First-principles data

Q: What does r²SCAN give for CaScMg4 (C2/m)?
A: The ε2 at 0.5 eV excluding the intraband (Drude) term is 80, the ε2 at 0.75 eV excluding the intraband (Drude) term is 50, the ε2 at 1 eV excluding the intraband (Drude) term is 34, the ε2 at 1.25 eV excluding the intraband (Drude) term is 21, the ε2 at 1.5 eV excluding the intraband (Drude) term is 19 and the ε2 at 2 eV excluding the intraband (Drude) term is 19.

Q: What does r²SCAN give for B6Dy2Os (Pbam, no. 55)?
A: The ε2 at 3 eV excluding the intraband (Drude) term is 14 and the ε2 at 5 eV excluding the intraband (Drude) term is 10.

Q: What does r²SCAN give for C3N3OSc8 (R-3m, no. 166)?
A: The ε2 at 3 eV excluding the intraband (Drude) term is 6.3 and the ε2 at 5 eV excluding the intraband (Drude) term is 6.0.

Q: What does r²SCAN give for AgAl3Ge2La3 (P-62m, no. 189)?
A: The ε2 at 0.5 eV excluding the intraband (Drude) term is 29, the ε2 at 0.75 eV excluding the intraband (Drude) term is 28, the ε2 at 1 eV excluding the intraband (Drude) term is 42, the ε2 at 1.25 eV excluding the intraband (Drude) term is 35, the ε2 at 1.5 eV excluding the intraband (Drude) term is 29 and the ε2 at 2 eV excluding the intraband (Drude) term is 25.

Q: What does r²SCAN give for Ag4MgSc (C2/m, no. 12)?
A: The ε2 at 3 eV excluding the intraband (Drude) term is 13 and the ε2 at 5 eV excluding the intraband (Drude) term is 5.1.

Q: What does r²SCAN give for Ge8Ni7 (P2/m, no. 10)?
A: The ε2 at 0.5 eV excluding the intraband (Drude) term is 65, the ε2 at 0.75 eV excluding the intraband (Drude) term is 48, the ε2 at 1 eV excluding the intraband (Drude) term is 35, the ε2 at 1.25 eV excluding the intraband (Drude) term is 28, the ε2 at 1.5 eV excluding the intraband (Drude) term is 27 and the ε2 at 2 eV excluding the intraband (Drude) term is 22.

Q: What does r²SCAN give for PtSb5Ti10 (I422, no. 97)?
A: The ε2 at 3 eV excluding the intraband (Drude) term is 14 and the ε2 at 5 eV excluding the intraband (Drude) term is 11.

Task: estimate the r²SCAN result for AgCa2Pt2 (Immm, no. 71).
Answer: ε2 at 0.5 eV excluding the intraband (Drude) term 16, ε2 at 0.75 eV excluding the intraband (Drude) term 21, ε2 at 1 eV excluding the intraband (Drude) term 25, ε2 at 1.25 eV excluding the intraband (Drude) term 13, ε2 at 1.5 eV excluding the intraband (Drude) term 13 and ε2 at 2 eV excluding the intraband (Drude) term 15